When the (001) surface of Fe2CoO3 (I4/mmm) (12.6 Å film) is calculated with DFT (PBE), the density of states N(E) averaged over approximately EF ± 0.2 eV is 0.577 states/eV per atom, the spin polarization near the Fermi level is -98.95 % and the largest local magnetic moment (spin contribution) is 3.677 μB.
We ran DFT (PBE) on tetragonal LaIrGe3(100) surface (I4mm, tetragonal) (8.9-Å-thick slab) and found that its density of states N(E) averaged over approximately EF ± 0.2 eV is 0.467 states/eV per atom.
We ran vdW-DF-cx on orthorhombic NiIrSi2(100) surface (Pmn2_1, orthorhombic) (6.9-Å-thick slab) and found that its density of states N(E) averaged over approximately EF ± 0.2 eV is 0.534 states/eV per atom.
We ran DFT (PBE) on a (001)-oriented slab of silver (ca. 8 Å thick, outermost silver exchanged for platinum) (remark: doubtful) and found that its density of states N(E) averaged over approximately EF ± 0.2 eV is 0.867 states/eV per atom.
We ran DFT (PBEsol) on monoclinic Ni2Cu5(100) surface (C2/m, monoclinic) (8.2-Å-thick slab) and found that its density of states N(E) averaged over approximately EF ± 0.2 eV is 0.686 states/eV per atom.
When CsCl-type ruthenium monosilicide(110) surface (Pm-3m, cubic) (6.1-Å-thick slab) is calculated with DFT (PBE), the density of states N(E) averaged over approximately EF ± 0.2 eV is 0.521 states/eV per atom.
When a (001) film of Fe3Ni2 (about 13 Å thick ({100} on the underlying tetragonal axes), with Pd for the outermost Ni) is calculated with r2SCAN+rVV10, the density of states N(E) averaged over approximately EF ± 0.2 eV is 0.609 states/eV per atom, the spin polarization near the Fermi level is -53.65 % and the largest local magnetic moment (spin contribution) is 3.050 μB.
When tetragonal lutetium nickel borocarbide(100) surface (I4/mmm, tetragonal) (3.5-Å-thick slab) is calculated with r2SCAN meta-GGA, the density of states N(E) averaged over approximately EF ± 0.2 eV is 0.520 states/eV per atom.
When hexagonal TaPbS2(11-20) surface (P6_3/mmc, hexagonal) (4.9-Å-thick slab) is calculated with r2SCAN+rVV10 (remark: doubtful), the density of states N(E) averaged over approximately EF ± 0.2 eV is 0.315 states/eV per atom.
When tetragonal Mg4Ag5Cd(110) surface (P4/mmm, tetragonal) (4.8-Å-thick slab) is calculated with r2SCAN+rVV10, the density of states N(E) averaged over approximately EF ± 0.2 eV is 0.450 states/eV per atom.
When a (110)-oriented slab of Ni2ZnGa (ca. 8 Å thick, outermost gallium exchanged for silicon) is calculated with DFT (PBEsol), the density of states N(E) averaged over approximately EF ± 0.2 eV is 0.616 states/eV per atom.
We ran PBEsol+D3 on a freestanding sheet of tetragonal CuSnO2 (P4mm, tetragonal) (layer count 3) (remark: doubtful) and found that its density of states N(E) averaged over approximately EF ± 0.2 eV is 0.359 states/eV per atom.